TiNi4P2 (titanium nickel phosphide) (space group No. 136), (001)-oriented surface, 8.8 Å slab / DFT (LDA) / work function 4.86 eV
Nb3Au2 (space group I4/mmm), Ru substituting for Au, 1 in 10 / DFT-r2SCAN / density of states within about 0.4 eV of the Fermi level 0.670 states/eV per atom
(10-10)-oriented TlNO2 surface (space group No. 152), 11.1 Å slab / DFT-r2SCAN / ionization energy 5.51 eV
LaCu2F6 (lanthanum copper fluoride) (space group No. 12), (110)-oriented surface, 7.4 Å slab / DFT-PBEsol / net magnetic moment 0.11 μB/atom
Zn4SnGeO8 (space group No. 12), neutral tin-on-zinc antisite defect (6-fold site), 28-site supercell, all Δμ = 0 relative to the elemental phases / DFT-HSE06 (remark: doubtful: it includes the strain energy of another functional's geometry) / formation energy 3.40 eV
Rb2IrO2F4 (space group No. 12), selenium-for-oxygen substitution, 1/8 substitution / DFT-r2SCAN / substitution energy 2.35 eV
TiMoSi (titanium molybdenum silicide) (space group No. 189), (10-10)-oriented surface, 11.9 Å slab / DFT-PBEsol / density of states within about 0.2 eV of the Fermi level 0.796 states/eV per atom
K2NiF4-type Ca2SiO4, molybdenum-for-silicon substitution, 1/5 substitution / AK13 / theoretical widest gap near the Fermi level 1.843 eV / theoretical gap between filled and empty levels 0.000 eV
TaMo4 (space group I4/mmm), W substituting for Mo (8-fold site), 1 in 20 / DFT-r2SCAN / lattice constant a 3.173 Å / lattice constant c 15.95 Å / mean distance from the doped site to its 8 nearest neighbours 2.741 Å / change in volume per atom 0.056 %
intermetallic Pd3Au4AgSn8 (space group No. 164), gallium-for-tin substitution (site 4 of 4), 1/24 substitution / BEEF-vdW / density of states within about 0.4 eV of the Fermi level 0.380 states/eV per atom
B4C2SeS (space group No. 82) / DFT-HSE06 / density 4.021 g/cm³ / mean distance to the nearest neighbour 1.740 Å / mean distance from S to its 4 nearest neighbours 1.986 Å / mean distance from Se to its 4 nearest neighbours 2.039 Å
SrAuAg (space group Pnma), (110) surface, 7.9 Å film / DFT-PBEsol / surface energy 0.90 J/m2
NiTa2O6 (nickel tantalum oxide) (space group No. 136), silver-for-tantalum substitution, 1/8 substitution / r2SCAN+rVV10 / net spin moment of the cell 7.984 μB / largest spin moment on one atom 1.729 μB
YPdAs (space group P63mc) / DFT-PBEsol / bulk modulus 112 GPa
BiIn3Sb2Te9 (space group No. 1), neutral vacancy on the tellurium sublattice (site 3 of 9), simulation box of 30 atoms / HSE06+D3(BJ) / theoretical widest gap near the Fermi level 0.357 eV / theoretical gap between filled and empty levels 0.000 eV
CoTe (cobalt telluride) (space group No. 129), gold-for-cobalt substitution, 1/16 substitution / DFT-r2SCAN / density of states within about 0.4 eV of the Fermi level 0.839 states/eV per atom
Cd2HgS2Te (space group I-4m2), P substituting for Te, 1 in 5 / r2SCAN+D3(BJ) (remark: doubtful) / net spin moment of the cell 0.478 μB / largest spin moment on one atom 0.121 μB
(110)-oriented intermetallic SrCaAuAl surface (space group No. 38), 10.9 Å slab / DFT-r2SCAN / work function 3.10 eV
Y2Pt2In3 (space group C2/m), (001) surface, 20.3 Å film / r2SCAN+SOC / density of states within about 0.2 eV of the Fermi level 0.600 states/eV per atom
MnCoO4 (manganese cobalt oxide) (space group No. 12) / r2SCAN+D3(BJ) / largest spin moment on one atom 2.678 μB
MoNi2Si2 (molybdenum nickel silicide) (space group No. 127) / DFT-r2SCAN / formation energy -0.43 eV/atom
Ba3Zr2O6 (barium zirconium oxide) (space group No. 139), neutral interstitial oxygen, 33-site supercell, all Δμ = 0 relative to the elemental phases / rSCAN (remark: doubtful: it includes the strain energy of another functional's geometry) / formation energy -4.16 eV
Ba2SrIn (space group P1), Ca substituting for Ba (11-fold site), 1 in 16 / DFT-PBEsol / density of states within about 0.4 eV of the Fermi level 1.320 states/eV per atom
monoclinic Ga2S3, aluminum-for-gallium substitution (site 1 of 2), 1/16 substitution / PET-OMat-S (machine-learned potential) / substitution energy -0.98 eV